Crystal; Space group; Method; Result
LiTa3O8; #8; SevenNet-0 (machine-learned potential); "arithmetic mean of the Voigt and Reuss shear moduli 45.87 GPa; isotropic Young's modulus in the Voigt–Reuss–Hill (VRH) scheme 120.7 GPa; highest Γ-point phonon frequency of the simulation cell 916.0 1/cm; VRH Poisson's ratio 0.315; polycrystalline longitudinal sound velocity 4.996 km s⁻¹; polycrystalline shear wave velocity 2.596 km s⁻¹"
SnGe9; #8; MACE-MPA-0 (machine-learned potential); "arithmetic mean of the Voigt and Reuss shear moduli 34.94 GPa; isotropic Young's modulus in the Voigt–Reuss–Hill (VRH) scheme 89.35 GPa; VRH Poisson's ratio 0.279; empirical-model Hv 5.276 GPa; polycrystalline longitudinal sound velocity 4.656 km s⁻¹; polycrystalline shear wave velocity 2.579 km s⁻¹"